Computed values

We ran transition-state theory on r2SCAN+rVV10 on the reaction O-H* + Ta(NMe2)5 → O-Ta(NMe2)4* + HNMe2 (Ta(NMe2)5 = pentakis(dimethylamido)tantalum) at a full inhibitor layer of bis(dimethylamino)dimethylsilane (bound by SiMe2(NMe2)2 + H* → SiC4H12N* + C2H7N; 2.1 per nm²), less one molecule per cell, on amorphous SiO$_2$ surface bearing 4.1 OH groups per nm² (1.45 nm² supercell, gas pressure 10 Pa) (remark: not checked against measurements; one patch of a glass that a learned potential made; the reference layer relaxed to a lower form; the slab has a lower form; with estimated vibrations) and found that its log10 of the site-normalised net rate (s⁻¹) at 150 °C, parallel reactions not considered is 2.7, its log10 of the site-normalised net rate (s⁻¹) at 250 °C, parallel reactions not considered is 1.9 and its log10 of the site-normalised net rate (s⁻¹) at 350 °C, parallel reactions not considered is 1.4.